[WC] trigonal RhPt2 (P-3m1) (remark: doubtful: it includes the strain energy of another functional's geometry): enthalpy of formation = 0.01 eV atom⁻¹
[SevenNet-l3i5 (machine-learned potential)] trigonal In2AlGa3N6 (P31m): enthalpy of formation = -0.44 eV atom⁻¹
[r2SCAN] monoclinic ZrSiO4 (P2): enthalpy of formation = -3.20 eV atom⁻¹; vs measured: ZrSiO4 (phase not stated): formation enthalpy = -2024 kJ/mol (single crystal, 298.15 K, derived from oxide decomposition equilibrium)
[r2SCAN+D3(BJ)] chalcopyrite SnBeP2: enthalpy of formation = -0.29 eV atom⁻¹
[LDA] monoclinic ordered Sn0.125Si0.375Ge0.5 (Cm) (remark: doubtful: it includes the strain energy of another functional's geometry): enthalpy of formation = 0.06 eV atom⁻¹
[PBE] GeSiO4 (Cmmm): enthalpy of formation = -2.00 eV atom⁻¹
[PBE] GeSiSO3 (P1): enthalpy of formation = -1.65 eV atom⁻¹
[PBE] MgZn2-type Ru2Zr (remark: doubtful: it includes the strain energy of another functional's geometry): enthalpy of formation = -0.37 eV atom⁻¹
[SCAN] monoclinic ZnMgSiO4 (C2/m) (remark: doubtful: it includes the strain energy of another functional's geometry): enthalpy of formation = -2.63 eV atom⁻¹
[PET-OMat-S+D3(BJ) (machine-learned potential)] 3C-SiC (F-43m): enthalpy of formation = -0.32 eV atom⁻¹; vs measured: formation enthalpy = -65.3 kJ/mol (β, cubic, 298 K)
[PBEsol] monoclinic NbSc2LiO6 (Pm): enthalpy of formation = -3.04 eV atom⁻¹
[SevenNet-l3i5+D3(BJ) (machine-learned potential)] corundum-type In2O3 (R-3c): enthalpy of formation = -1.64 eV atom⁻¹; vs measured: formation enthalpy = -925.92 kJ/mol (α, 298 K)
[PBEsol] monoclinic SnHf3Ge2Si2O16 (C2): enthalpy of formation = -2.74 eV atom⁻¹
[optB88-vdW] trigonal CrNbLa2Ge6 (P-3m1) (remark: doubtful: it includes the strain energy of another functional's geometry): enthalpy of formation = -0.51 eV atom⁻¹
[PBE+D3(BJ)] BeCd2 (C2/c) (remark: doubtful: it includes the strain energy of another functional's geometry): enthalpy of formation = 0.28 eV atom⁻¹
[MACE-MPA-0 (machine-learned potential)] Ag10P2S8I3Cl (Cm): enthalpy of formation = -0.24 eV atom⁻¹
[SevenNet-0 (machine-learned potential)] tetragonal Pd3Pt3Fe2 (P4mm): enthalpy of formation = -0.12 eV atom⁻¹
[LDA] NiRu3GeSi (Pmn21) (remark: doubtful: it includes the strain energy of another functional's geometry): enthalpy of formation = -0.26 eV atom⁻¹
[PBE] SnSi4 (C2) (remark: doubtful: it includes the strain energy of another functional's geometry): enthalpy of formation = 0.10 eV atom⁻¹
[revTPSS] SnSi2GeO8 (Pm) (remark: doubtful: it includes the strain energy of another functional's geometry): enthalpy of formation = -2.15 eV atom⁻¹
[LDA] monoclinic GaInO3 (remark: doubtful: it includes the strain energy of another functional's geometry): enthalpy of formation = -1.94 eV atom⁻¹
[AM05] tetragonal WGeSi (I4mm) (remark: doubtful: it includes the strain energy of another functional's geometry): enthalpy of formation = -0.24 eV atom⁻¹
[rev-vdW-DF2] rhombohedral CdPbSSe (R3m) (remark: doubtful: it includes the strain energy of another functional's geometry): enthalpy of formation = -0.53 eV atom⁻¹
[SevenNet-0 (machine-learned potential)] hexagonal TaGe2 (P6222): enthalpy of formation = -0.26 eV atom⁻¹
[PBE] monoclinic CuNiSe2S2 (P2/m) (remark: doubtful: it includes the strain energy of another functional's geometry): enthalpy of formation = -0.13 eV atom⁻¹
[rSCAN] Al2Ga4P3As3 (Cm) (remark: doubtful: it includes the strain energy of another functional's geometry): enthalpy of formation = -0.54 eV atom⁻¹
[PET-OMat-S (machine-learned potential)] monoclinic Ni2PdPtSiGe3 (Pm): enthalpy of formation = -0.40 eV atom⁻¹
[LDA] ZrTiSi4 (Pmmn): enthalpy of formation = -0.71 eV atom⁻¹
[PBEsol] rhombohedral V3Sb2 (R-3m): enthalpy of formation = -0.20 eV atom⁻¹
[r2SCAN] monoclinic Ga2In3P3As2 (Cm) (remark: doubtful: it includes the strain energy of another functional's geometry): enthalpy of formation = -0.40 eV atom⁻¹
[SevenNet-l3i5 (machine-learned potential)] Pd2TeSe3 (P21): enthalpy of formation = -0.28 eV atom⁻¹
[PBEsol] hexagonal CuCo3 (P-6m2): enthalpy of formation = 0.07 eV atom⁻¹